Task: estimate the HSE result for a (10-10) slab of BaIrO3 in P63mc, No. 186 (d_slab = 9.9 Å).
Answer: density of states within about 0.2 eV of the Fermi level 0.304 states/eV per atom

Task: estimate the r²SCAN+SOC result for a (11-20) slab of RbLi2BiCl6 in R-3, No. 148 (d_slab = 9.9 Å).
Answer: ionization energy 7.3 eV

Q: What does r²SCAN give for Sc replacing U (Sc_U) in UReB3 in P63/mmc, No. 194 (1 of 12 replaced) (remark: doubtful)?
A: The density of states within about 0.4 eV of the Fermi level is 0.595 states/eV per atom.

Task: estimate the r²SCAN result for Cu substituting for Co (site 2 of 2) in Co3Pd in I4/mmm (6.67% Cu).
Answer: lattice constant a 3.676 Å, lattice constant c 7.143 Å, mean distance from the doped site to its 12 nearest neighbours 2.601 Å and change in volume per atom 0.336 %

Task: estimate the rVV10+SOC result for YTiPt in P-62m, No. 189.
Answer: density of states within about 0.4 eV of the Fermi level 1.137 states/eV per atom

Q: What does HSE give for Fe4ZnGa in C2/m, No. 12?
A: The density of states within about 0.2 eV of the Fermi level is 0.291 states/eV per atom, the spin polarisation near the Fermi level is -20.78 % and the largest spin moment on one atom is 2.769 μB.

Q: What does HSE give for a (10-10) slab of Hf2Zr7 in P-62m, No. 189 (d_slab = 7.5 Å)?
A: The work function is 4.1 eV.

Task: estimate the HSE result for the (0001) surface of UPt3 in P63/mmc (7.4 Å film).
Answer: magnetic moment 0.4 μB per atom